1. CoRhSi$_{4}$ in I4$_{1}$/amd, No. 141: r2SCAN meta-GGA formation energy -0.45 eV/atom
2. AgZnPS$_{4}$ in I-4, No. 82: r²SCAN+rVV10 formation energy -0.46 eV/atom
3. Ni$_{3}$Ge$_{2}$ in Pnma, No. 62: r2SCAN meta-GGA formation energy -0.27 eV/atom
4. Th3PaC4 in I4/mmm: DFT (PBEsol) formation energy -0.30 eV/atom
5. KAuS in I4/mmm, No. 139: r²SCAN+rVV10 formation energy -0.80 eV/atom
6. K$_{4}$Tl$_{3}$Pd$_{6}$Se$_{12}$I in R3, No. 146: HSE06 hybrid DFT formation energy -0.67 eV/atom
7. Sr$_{3}$TeO$_{6}$ (strontium orthotellurate) in I4$_{1}$/a, No. 88: HSE06 hybrid DFT formation energy -2.36 eV/atom
8. K$_{5}$Fe$_{8}$S$_{10}$ in I4/m, No. 87: r2SCAN meta-GGA formation energy -0.94 eV/atom
9. Ag2AuSb in I4/mmm: r2SCAN meta-GGA formation energy 0.05 eV/atom
10. Zr8Ta3SbO26 in P1: r2SCAN meta-GGA formation energy -3.33 eV/atom
11. LiBaSb in P6$_{3}$/mmc, No. 194: r²SCAN+rVV10 formation energy -1.15 eV/atom
12. CaAl$_{2}$Se$_{4}$ in Cccm, No. 66: r²SCAN+rVV10 formation energy -1.40 eV/atom
13. CaAg$_{2}$Si$_{2}$ in Pmma, No. 51: r2SCAN meta-GGA formation energy -0.25 eV/atom
14. TlInSeS in R3m, No. 160: r2SCAN meta-GGA formation energy -0.67 eV/atom
15. Ta2ReB2 in P4/mbm: r2SCAN meta-GGA formation energy -0.77 eV/atom
16. Ag$_{2}$BeSiSe$_{4}$ in I-4, No. 82: r2SCAN meta-GGA formation energy -0.48 eV/atom